compound; space group; case; functional; remark; result
SnPbGe2; Pmn21, #31; (100) surface plane, film 8.8 angstroms in thickness; r²SCAN+D3(BJ); -; work function φ 4.45 eV
orthorhombic ZnGeN2; Pna21; (100) surface, 8.3 Å film; PBE; -; electron affinity χ 4.42 eV
ZrSSe; P-3m1, #164; isolated sheet, 2-layer slab; PBE0@PBE; -; computed smallest valence-to-conduction band gap at the same k-point 3.000 eV
HfZrC2; R-3m, #166; neutral hafnium antisite on the zirconium site (Hf_Zr), vs. pure elements, 28 atoms/cell; PBE; -; E_form -0.17 eV
GaAl3P4; P1, #1; neutral vacancy on the phosphorus sublattice (V_P) (site 2 of 4), vs. pure elements, 32 atoms/cell; PET-OMat-S (machine-learned potential); -; E_form 3.67 eV
ZrPt3Si4; Pm, #6; neutral platinum antisite on the silicon site (Pt_Si) (site 4 of 4), vs. pure elements, 32 atoms/cell; PET-MAD-S 1.6 (machine-learned potential); -; E_form 0.09 eV
Ru3Rh2NiAl6; C2/m; neutral Al-on-Ru antisite (8-fold site), 24-atom cell, from the pure elements; AM05; doubtful: it includes the strain energy of another functional's geometry; E_form 1.30 eV
Ge2PBr; Pmn21, #31; -; PBE; doubtful: it includes the strain energy of another functional's geometry; E_form -0.22 eV per atom
novgorodovaite (CaCH2O3Cl); -; neutral vacancy on the chlorine sublattice (V_Cl), supercell of 32 atoms; PBEsol; -; "average outward relaxation of the first-neighbor shell around the defect 0.158 Å; largest atomic shift in the host crystal 0.251 Å"
RuPt; P-6m2, #187; (11-20) surface plane, film 9.6 angstroms in thickness; PBEsol+SOC; -; computed band gap 0.00 eV
Sr4As2O; -; (100) film, about 7 Å thick (on the ordered crystal's own axes), with Ca for the outermost Sr; PBE; -; "average nearest-neighbor distance 2.743 Å; thickness between the outermost atoms 4.865 Å; substituent–host nearest-neighbor distance in the film 2.433 Å"
γ''-Ni3Nb; -; (100) surface plane, film 7.3 angstroms in thickness; PBEsol; -; work function φ 4.61 eV